| Crystal | System | Theory | Remark | Vertical IE [eV] | Adiabatic ionization energy [eV] | Vertical EA [eV] | Adiabatic EA [eV] | VDE (anion) [eV] |
|---|---|---|---|---|---|---|---|---|
| gaseous SiH2(OH) | name: dihydrido(hydroxo)silicon | B2GP-PLYP-D3(BJ)//ωB97X-D3(BJ) | not checked against measurements | 8.29 | 7.23 | 0.41 | 1.04 | 1.77 |